VSiO₃(001) slab [C2/c, monoclinic], 7.4 Å slab
functional: GGA-PBEsol
remark: not the ground state
largest spin moment on one atom: 1.952 μB

CuPd₂As [Fm3̄m, cubic], Ni(Cu), on 1 of 8 sublattice sites
functional: GGA-PBEsol
density of states within about 0.4 eV of the Fermi level: 0.454 states/eV per atom

Rh₃Mn₂Ge(010) slab [Cmmm, orthorhombic], 6.4 Å slab
functional: PET-OMat-S (machine-learned potential)
surface energy: 1.36 J/m²

Ni₂Pd₂Fe₆CoMn [Pm, monoclinic]
functional: OFR2
calculated band gap: 0.00 eV

LaRh6Sn4 [P-6m2]
functional: HSE
bulk modulus: 163 GPa

2H-NbS2 [P63/mmc], La substituting for Nb, 1 in 8
functional: rVV10
substitution energy: 0.86 eV

BiGa₅Sr₅ [P6̄m2, hexagonal], neutral V(Sr) (14-fold site), 33 atoms per supercell, pure elements as reference
functional: r2SCAN+SOC
remark: doubtful: it includes the strain energy of another functional's geometry
formation energy: 0.51 eV

digallium pentatelluride (Ga₂Te₅) [Cmc2₁, orthorhombic], freestanding sheet, 2-layer
functional: LDA
remark: doubtful
ionization energy: 4.78 eV

IrCa₄O₆ [R3̄c, rhombohedral], Ga(Ir), on 1 of 4 sublattice sites
functional: B1WC
calculated gap between filled and empty levels: 0.000 eV
net spin moment of the cell: 4 μB
largest spin moment on one atom: 0.874 μB

Ga₂ZnV, film, in (100) orientation,, about 9 Å thick, with titanium in place of the outermost vanadium
functional: HSE
calculated band gap: 0.00 eV

Bi₂Ge₂O₇(110) slab [C2/m, monoclinic], 11.3 Å slab
functional: r2SCAN+D3(BJ)
surface energy: 0.59 J/m²

AgTi₂ [I4/mmm, tetragonal], Zn(Ti), on 1 of 18 sublattice sites
functional: GGA-PBEsol
lattice constant a: 2.884 Å
lattice constant c: 11.89 Å
mean distance from the doped site to its 12 nearest neighbours: 2.830 Å
change in volume per atom: -0.652 %

Rh6Zn5B [Immm], (001) surface, 12.2 Å film
functional: AM05
density of states within about 0.2 eV of the Fermi level: 0.700 states/eV per atom

Hf2CN [R3m], neutral C interstitial, 28-atom cell
functional: HSEsol
density of states within about 0.4 eV of the Fermi level: 0.225 states/eV per atom

Sn₂Si₂CGe₃ [Cmm2, orthorhombic]
functional: PBEsol+D3
density of states within about 0.4 eV of the Fermi level: 0.056 states/eV per atom

NiIr₂(001) slab [I4/mmm, tetragonal], 10.8 Å slab
functional: r²SCAN
density of states within about 0.2 eV of the Fermi level: 1.441 states/eV per atom

RhLaPF(100) slab [P4/nmm, tetragonal], 9.7 Å slab
functional: HSE
remark: doubtful: it includes the strain energy of another functional's geometry
surface energy: 1.03 J/m²

GaCu₂RhSc₄ [R3̄m, rhombohedral]
functional: r2SCAN+D3(BJ)
density of states within about 0.2 eV of the Fermi level: 0.581 states/eV per atom

NbHfN₂ [P6̄m2, hexagonal], neutral Nb(Hf) (site 1 of 2), cell size N_atoms = 48
functional: r²SCAN
mean outward shift of the defect site's first shell of neighbours: -0.003 Å
largest shift of a host atom: 0.015 Å

In2Al3PAs4 [P1], Si substituting for P, 1 in 4
functional: LDA
remark: doubtful: it includes the strain energy of another functional's geometry
substitution energy: 2.09 eV

dichromium boride (Cr₂B) [I4/mcm, tetragonal], (101) facet, 8.1 Å slab
functional: HSE
calculated band gap: 0.00 eV
experimental value: bulk Cr2B (tetragonal, I4/mcm): band gap 0 eV (metallic, no gap)

Ta₂SrBa₃O₉ [P3̄m1, trigonal], Re(Ta), on 1 of 4 sublattice sites
functional: PBEsol+SOC
net spin moment of the cell: 1.901 μB
largest spin moment on one atom: 1.219 μB
largest orbital moment on one atom, in size: 0.246 μB

Fe₃Mg₂P [R3̄m, rhombohedral], In(Mg), In doping level: 25%
functional: HSE
remark: not the ground state
density of states within about 0.4 eV of the Fermi level: 0.376 states/eV per atom
spin polarisation near the Fermi level: -34.55 %
net spin moment of the cell: 14.14 μB
largest spin moment on one atom: 2.650 μB

AlPd₂Sr(010) slab [Pmmn, orthorhombic], 13.8 Å slab
functional: GGA-PBEsol
work function: 3.72 eV